DFT results

Within a learned potential, Sc2OsIn (P4/mmm) (pair: In Os) is found to have a cost of the cheapest exchange of two atoms by a learned potential of 0.93 eV and a height of the lowest other order in a small cell by a learned potential of 40 meV per atom.

tetragonal TaNb4Te4 (tantalum niobium telluride) (I4/m, #87) (pair: Nb Ta) was studied in a learned potential, where its cost of the cheapest exchange of two atoms by a learned potential equals 0.26 eV and its height of the lowest other order in a small cell by a learned potential equals 33 meV per atom.

Within a learned potential, Hf3Zr3NiTe2 (P-62m) (pair: Hf Zr) is found to have a cost of the cheapest exchange of two atoms by a learned potential of 0.26 eV and a height of the lowest other order in a small cell by a learned potential of 28 meV per atom.

cubic intermetallic LiMgPdAl (F-43m, #216) (pair: Al Mg) was studied in a learned potential, where its cost of the cheapest exchange of two atoms by a learned potential equals 0.11 eV and its height of the lowest other order in a small cell by a learned potential equals 6 meV per atom.

Within a learned potential, Li2NiSi (F-43m) (pair: Li Ni) is found to have a cost of the cheapest exchange of two atoms by a learned potential of -0.28 eV and a height of the lowest other order in a small cell by a learned potential of -40 meV per atom.

cubic intermetallic Ti2NbIn (Fm-3m, #225) (pair: Nb Ti) was studied in a learned potential, where its cost of the cheapest exchange of two atoms by a learned potential equals 0.50 eV and its height of the lowest other order in a small cell by a learned potential equals 155 meV per atom.